Computed values

Q: What does DFT (PBEsol) give for wurtzite Ga0.75Sc0.25N with Al on 25% of the cation sites (stress-free, one quasi-random Ga24Sc12Al12N48 cell, single domain) (remark: not checked against measurements)?
A: The stiffness tensor element c11 is 295 GPa, the stiffness tensor element c12 is 139 GPa, the stiffness tensor element c13 is 119 GPa, the stiffness tensor element c33 is 248 GPa and the stiffness tensor element c44 is 81 GPa.

Task: estimate the r²SCAN on r²SCAN+rVV10 geometries result for a surface Al atom (bonded to 6 Ni and 3 Al, and to N of the adsorbate; 0.2 Å above the adsorbate-free surface's top heavy atom) beside intact adsorbed SiH3(NEt2) on bare NiAl (110) substrate (coverage = 1.08/nm2).
Answer: Bader effective charge of aluminum in the ground state 1.78 e and Bader charge on Al in the core-hole state, including the charge of the hole 0.36 e

Task: estimate the r²SCAN+rVV10 result for a pseudomorphic Pb film on the bare TaC(100) surface (3 ML film).
Answer: workfunction 3.94 eV, shortest bond from the contact layer to a substrate Ta atom 3.19 Å, net Bader charge per atom of the first layer -0.01 e and absolute Hirshfeld spin moment per atom of the top layer 0.00 Bohr magnetons

Q: What does DFT (PBEsol) give for AlN (wurtzite), Sb content 16.7% of cation sites (zero external stress, single Al₄₀Sb₈N₄₈ SQS cell, concerted ferroelectric switching via layered hexagonal geometry) (remark: not checked against measurements)?
A: The energy of the switched state relative to the initial state, with the dopant sites unchanged is -4.8 meV per formula unit.

Task: estimate the LAK on r²SCAN geometries result for a Zn atom (bonded to 4 O at 1.94 to 1.99 Å) in melt-quenched amorphous InGaZnO₄ (quench rate 3 K/ps) (pristine structure from quench run 2) (remark: such values missed their lab check; a learned potential made the glass).
Answer: ⁶⁷Zn quadrupole coupling constant (C_Q) 20.6 MHz

Q: What does DFT (PBEsol) give for Te-doped polar orthorhombic Hf₀.₅Zr₀.₅O₂ (Pca2₁) with Te on 3.12% of cation sites (fully relaxed at zero stress, one Zr₁₆Hf₁₅TeO₆₄ special quasirandom structure, uniform switching path that exchanges the polar and spacer layers) (remark: not checked against measurements; another path to the same state is lower)?
A: The polarization switching barrier is 96.1 meV per formula unit.

Task: estimate the HSE06+rVV10 on r²SCAN+rVV10 geometries result for isolated Mo atom on defective free-standing ML GaS (one V_S, upper face) (remark: the same calculation in r2SCAN+rVV10 missed its lab check).
Answer: depth of the deepest binding site below the free-atom energy (positive if bound) 4.77 eV, E_TS − E_free atom for penetration through the sheet -0.45 eV, relative energy of the deepest site (zero: adatom on pristine sheet) -4.19 eV and energy of the penetration transition state referenced to the adatom on the pristine sheet 0.13 eV

Task: estimate the r²SCAN+rVV10 result for the etch step (*Ge)2(*GeF)GeF → the surface without it + GeF2(g) (GeF2 leaving, with its neighbour's F; once the site has reacted with 1 F2) on clean germanium (100) surface with buckled Ge-Ge dimers and p(2×2) periodicity (lateral cell area of 1.28 nm²) (remark: this method missed its lab check on desorption; for the first to leave a perfect terrace).
Answer: E_rxn to the isolated products 3.29 eV and desorption energy of the product molecule 1.11 eV

Task: estimate the transition-state theory on RPBE//r²SCAN+rVV10 result for the reaction SiH2Cl2(g) → SiHCl2* + H* (dissociative adsorption; SiHCl2 goes to the Si adatom and H to the Si rest atom) at an adatom and the nearest rest atom (bare Si and bare Si) on clean silicon (111) surface with a 2×2 array of adatoms (1.54 nm² slab cell) (remark: r2SCAN+rVV10 missed its lab check on barriers).
Answer: base-10 logarithm of the per-site rate (s⁻¹, per free site) of barrier crossing from the gas at 1 Torr and 400 °C -4.5, base-10 logarithm of the per-site rate (s⁻¹, per free site) of barrier crossing from the gas at 1 Torr and 600 °C -3.0, base-10 logarithm of the per-site rate (s⁻¹, per free site) of barrier crossing from the gas at 1 Torr and 800 °C -1.9 and base-10 logarithm of the per-site rate (s⁻¹, per free site) of barrier crossing from the gas at 1 Torr and 1000 °C -1.2

Task: estimate the r²SCAN + Landauer transport result for the Cu(111)/CoSi(001) (fcc/B20) heterointerface (written bottom/top, 14:4 surface unit cells matched, mismatch strain up to 0.5%, each crystal twisted by 8° from the previous one (close-packed rows)) (remark: this method missed its lab check on sharp joins of pure metals; an idealized interface; sensitive to the cell, as the crystal has few channels).
Answer: ASR (area-specific resistance) 40.1 fΩ m², electron reflection coefficient R (mean), bottom Cu side incidence 98.1 %, average electron reflection probability on incidence from the upper CoSi 68.8 % and Landauer–Büttiker conductance per unit area 0.02081 ×10¹⁵ S/m²

Q: What does r²SCAN+rVV10 give for a free-standing rutile (P42/mnm) GeO₂(110) slab with 4 cation layers (equilibrium in-plane lattice, per-area values based on the as-cut area, adsorbate-free) (remark: not checked against measurements)?
A: The average bond length of 2-fold coordinated surface O is 1.78 Å, the mean net Bader charge of surface O coordinated to 2 metal atoms is -1.21 e, the average bond length of 3-fold coordinated surface O is 1.91 Å and the mean net Bader charge of surface O coordinated to 3 metal atoms is -1.27 e.

Q: What does LAK on r²SCAN geometries give for an O atom (bonded to 2 In and 1 Zn; 2.85 Å from the defect) at interstitial H (charge -1; as H on metal; nearest metals In at 1.9 Å, In at 1.9 Å, In at 2.4 Å, Zn at 2.7 Å and In at 3.0 Å) in amorphous indium gallium zinc oxide with an atomic ratio of In:Ga:Zn = 10:1:1 (remark: such values missed their lab check; a learned potential made the glass; usually not the lowest form at this charge)?
A: The NQCC C_Q for ¹⁷O is 3.76 MHz.

Task: estimate the r²SCAN + transition-state theory with r²SCAN vibrations result for NiSi (space group Pnma) (Ni-rich by 0.2 at.%) (remark: this method missed its lab check on diffusion in compounds; a lower path may exist).
Answer: diffusion activation energy Q of Ni in the c direction at 300 °C (net atomic transport, not tracer) 2.49 eV, log10 of the mass-transport (non-tracer) diffusion coefficient of Ni along the c axis in cm²/s at 100 °C -34.0, log10 of the mass-transport (non-tracer) diffusion coefficient of Ni along the c axis in cm²/s at 300 °C -22.5, log10 of the mass-transport (non-tracer) diffusion coefficient of Ni along the c axis in cm²/s at 400 °C -19.2, frequency factor D_0 for net transport of nickel along c, as distinct from tracer diffusion 0.3 cm²/s and c-axis diffusion activation volume of Ni for net transport, not tracer diffusion 0.44 atomic volumes

Task: estimate the ωB97M-V/C-PCM//B3LYP-D4 result for Si-Cl bond breaking in SiH₃-Cl (etch species: HF₂⁻, solvent: water) (plus 3 explicit H2O, etchant conc. 1 M, proceeding associatively) (remark: this method missed its lab check).
Answer: ΔG of the reactant complex vs. separated reactants (25 °C) 20.4 kJ mol⁻¹, Gibbs free energy of the intermediate (adduct) relative to the separated reactants at 25 °C -30.6 kJ mol⁻¹ and free energy of the product complex with respect to the isolated reactants at 25 °C -38.4 kJ mol⁻¹

Task: estimate the PBEsol + transition-state theory with r²SCAN vibrations result for Nb vacancy in NbSi2 (space group P6222) (remark: the same calculation in r2SCAN missed its lab check on diffusion in compounds; a lower path may exist).
Answer: log10 of the defect diffusivity in the basal plane in cm²/s at 300 °C -42.3

Q: What does RPBE on r²SCAN geometries give for Mn at the W position in WN (space group Pm-3m)?
A: The Mn site moment, m(Mn) is 1.63 Bohr magnetons.

Task: estimate the r2SCAN meta-GGA result for the H–Al complex (Hᵢ–Al_Hf) in m-HfO₂ (charge -2, C1 symmetry, local vibrational mode: the highest of 3).
Answer: deuterium isotopic shift Δν in the harmonic approximation (D substituted for the defect H) -394.3 cm-1 and ratio of harmonic wavenumbers before and after replacing the H atom in the defect with deuterium 1.389

Q: What does DFT (PBEsol) give for O-deficient Sn-doped monoclinic ZrO₂ (P21/c), 3.12% of cations replaced by Sn and 1.56% of O sites vacant without charge compensation (relaxed lattice parameters and positions (zero stress), one Zr₃₁SnO₆₃ SQS, no configurational averaging) (remark: not checked against measurements)?
A: The energy difference from the polar Pca2_1 phase, E − E(Pca2_1) is -39.7 meV per formula unit.

Task: estimate the RPBE-D3//r²SCAN+rVV10 result for 2,2,6,6-tetramethyl-3,5-heptanedione (enol) adsorbed on Si0.5Ge0.5(100)-(2×1), with one H on each dimer atom (coverage 0.41 per nm², reacted: C11H21O2 (with H from the surface, on Si)) (remark: not checked against measurements; one random arrangement of the alloy; other products may be lower).
Answer: reactive adsorption energy E_ads vs. gas-phase adsorbate (more negative = stronger binding) -1.07 eV

Task: estimate the r²SCAN+rVV10 result for the reaction Si2H6(g) → Si2H5* + H* (dissociative adsorption) at the two atoms of one dimer (bare Si and bare Si) on clean Si(001)-2x1, one subsurface As just under the site (2.36 nm² slab cell).
Answer: d(Si-Si) of the new bond, product 2.34 Å and H-Si bond length of the newly formed bond in the product 1.49 Å

Task: estimate the harmonic transition-state theory on optB88-vdW//rev-vdW-DF2 result for the reaction Ru(PhEt)(chd)* → Ru(cyclo[C(CHCH3)CHCHCHCHCH])(chd)* + H* on Ru(0001) precovered with 7.5 NH per nm² (1.59 nm² cell, PhEt: ethylbenzene, chd: 1,3-cyclohexadiene) (remark: the same calculation in rev-vdW-DF2 missed its lab check on clean surfaces' barriers; any barrier to entering the layer is left out; may be too fast, as any rise to the separated fragments isn't counted).
Answer: log10 of the reactive sticking coefficient at 300 °C, neglecting site blocking by the layer -1.9

Task: estimate the optB88-vdW//rev-vdW-DF2 result for the reaction Ir(EtCp)* → Ir* + (EtCp)* on Si-terminated IrSi(011) (axes b < a < c) (remark: the same calculation in rev-vdW-DF2 missed its lab check; DFT didn't follow the whole path).
Answer: activation energy from the adsorbed reactant 2.47 eV

Task: estimate the PBEsol on r²SCAN+rVV10 geometries result for anatase-phase TiO₂ ((100) film at -3% biaxial strain, space group Imma, the ideal anatase cell's axes) (remark: not checked against measurements; its symmetry isn't settled).
Answer: mean Born effective charge Z*_aa of Ti 6.19 e, mean Born effective charge Z*_bb of Ti 6.92 e, average dynamical effective charge of titanium in the c direction 5.62 e, mean Born effective charge Z*_aa of O -3.09 e, mean Born effective charge Z*_bb of O -3.46 e and average dynamical effective charge of oxygen in the c direction -2.81 e

Q: What does B2GP-PLYP-D3(BJ)//ωB97X-D3(BJ) give for the gas-phase ion-pair formation e⁻ + ZrCl3(SMe) → ZrCl2(SMe)⁺ + Cl⁻ + e⁻ (remark: not checked against measurements)?
A: The thermochemical threshold at 0 K is 8.71 eV.

Q: What does PBEsol ΔSCF on r²SCAN geometries give for the Mg–In complex (Mg_Zn–In_Zn) in wurtzite ZnO (space group P6₃mc) (charge +1, atom: In with 4 O at 2.06 to 2.07 Å, part of the defect) (remark: such values missed their lab check, which had only other elements)?
A: The In 3d core-level binding energy shift relative to substitutional In on the Zn site in charge state +1 is 0.01 eV.

Q: What does r²SCAN+rVV10 give for α-quartz SiO2(0001) with 9.7 geminal silanols per nm², after replacing 6.3 OH per nm² by F (1.44 nm² cell)?
A: The mean net atomic charge (Bader) before modification, surface Si that gains 1 added F neighbors is 3.35 e, the mean Bader charge of surface Si bonded to 1 added F, after modification is 3.36 e, the d_bb(Si–O), mean over intact back bonds, before modification, surface Si bonded to 1 added F is 1.620 Å and the mean Si–O back-bond length after modification, intact back bonds of surface Si bonded to 1 added F is 1.612 Å.

Task: estimate the LAK on r²SCAN geometries result for an O atom (bonded to 2 Ga and 1 Zn at 1.84 to 2.00 Å) in amorphous indium gallium zinc oxide with an atomic ratio of In:Ga:Zn = 1:3:6 (pristine structure from quench run 4) (remark: such values missed their lab check; a learned potential made the glass; the sign means little, as η is near 1).
Answer: NQCC C_Q for ¹⁷O -5.26 MHz

Task: estimate the r2SCAN meta-GGA result for one F atom replacing one O atom in amorphous Ga-Zn oxide (Ga:Zn atomic ratio 1:1) (O position with first-shell Ga at 1.92, 1.96 Å and Zn at 2.00, 2.21 Å in the undefected host, E_F at the CB minimum, (1/2)F₂ and (1/2)O₂ as energy references) (remark: a learned potential made the glass; not checked against measurements; one site in one model; the ion has left its site, so it's more like an interstitial near a neutral vacancy).
Answer: formation energy in charge state -1 0.89 eV

Q: What does r²SCAN + SOC give for Zr₅Sn₃C (space group P6₃/mcm) (r2SCAN-relaxed structure)?
A: The specific Sharvin conductance, (0001) plane is 0.455 ×10¹⁵ S/m², the specific Sharvin conductance, (10-10) plane is 0.255 ×10¹⁵ S/m², the specific Sharvin conductance, (11-20) plane is 0.259 ×10¹⁵ S/m² and the specific Sharvin conductance, (10-11) plane is 0.406 ×10¹⁵ S/m².

Task: estimate the r²SCAN+rVV10//rev-vdW-DF2 result for the elementary step CH₂C* → CH₂* + C* on Al₃Sc(111) with mixed Al/Sc termination (remark: not checked against measurements; an adsorbed atom has sunk below the surface).
Answer: surface reaction energy ΔE, each adsorbate in its own cell -0.69 eV

Q: What does ωB97M-V/SMD//B3LYP-D4 give for the aqueous cleavage of the Sn-O bond of Sn(CH3)(OH)2-OSn(OH)2CH3 (a cluster model of a tin-oxo resist) by HF2⁻ with NH4⁺ (3 additional explicit water molecules, 1 M preassociated etchant, incoming ligand binds to the metal first) (remark: this method missed its lab check; includes the metal's uptake of water; the metal may hold too few waters; forms with a further bridge, which can be much lower, were left out)?
A: The electronic energy of the third intermediate relative to the separated reactants (with the bond whole and a new group other than water on the metal) is -122.7 kJ/mol, the E_el(TS4, Sn–O cleavage) − E_el(separated reactants) is -100.6 kJ mol⁻¹ and the electronic energy of the product complex relative to the isolated reactants is -113.3 kJ mol⁻¹.

Task: estimate the PBE0-D3(BJ) result for the gas-phase reaction ReMe(CO)5 → Re(CO)5 + Me.
Answer: reactant Re-C distance to the leaving group 2.273 Å, total Mayer-Wiberg bond order to the leaving ligand 0.52, k_rel (relaxed force constant) of the bond undergoing dissociation 163 N/m, sum of Bader atomic charges over the leaving ligand in the reactant -0.33 e and electronic dissociation energy to unrelaxed fragments 279 kJ mol⁻¹